Calculated properties

Q: What does r2SCAN+rVV10 give for aluminum orthotantalate(001) surface (space group No. 12)?
A: The depth of the conduction band minimum below the vacuum level in semilocal DFT is 2.91 eV and the E_vac − E_VBM (semilocal DFT) is 7.58 eV.

Task: estimate the r2SCAN+rVV10 result for CdGaON(010) surface (space group No. 29).
Answer: depth of the conduction band minimum below the vacuum level in semilocal DFT 4.28 eV and E_vac − E_VBM (semilocal DFT) 5.13 eV